Calculated properties

Si(111) with every top Si atom bearing a single H, etch step (*Si)GeH3 + HCl(g) → *SiH + GeH3Cl(g) (HCl breaking the last Ge-Si back bond), 1.15 nm² cell by transition-state theory on rev-vdW-DF2//r²SCAN+rVV10 (remark: r2SCAN+rVV10 missed its lab check on barriers) => log10 of the rate of crossing the barrier in s⁻¹ (from the gas at 1 Torr, per free site, 25 °C) -21.1, log10 of the rate of crossing the barrier in s⁻¹ (from the gas at 1 Torr, per free site, 250 °C) -11.0, log10 of the rate of crossing the barrier in s⁻¹ (from the gas at 1 Torr, per free site, 600 °C) -5.5, log10 of the rate constant of crossing the barrier in s⁻¹ (from the adsorbed state, 25 °C) -14.1
amorphous SiO2 with 4.1 OH per nm², reaction O-SiPh(OMe)2* + H2O → O-SiPh(OH)(OMe)* + MeOH (co-reactant's ligand exchange; following O-H* + SiPh(OMe)3 → O-SiPh(OMe)2* + MeOH; the grafted Si is bonded to one O of the surface), 1.45 nm² cell by transition-state theory on HSE06-D3(BJ)//r²SCAN+rVV10 (remark: r2SCAN+rVV10 missed its lab check on barriers; a higher saddle may lie on the way; one patch of a glass that a learned potential made) => log10 of the rate of crossing the barrier in s⁻¹ (from the gas at 1 Torr, per free site, 100 °C) -7.8, log10 of the rate of crossing the barrier in s⁻¹ (from the gas at 1 Torr, per free site, 200 °C) -6.0, log10 of the rate of crossing the barrier in s⁻¹ (from the gas at 1 Torr, per free site, 300 °C) -4.8, log10 of the rate of crossing the barrier in s⁻¹ (from the gas at 1 Torr, per free site, 400 °C) -4.0, log10 of the rate constant of crossing the barrier in s⁻¹ (from the adsorbed state, 100 °C) -3.6, log10 of the rate constant of crossing the barrier in s⁻¹ (from the adsorbed state, 200 °C) -0.4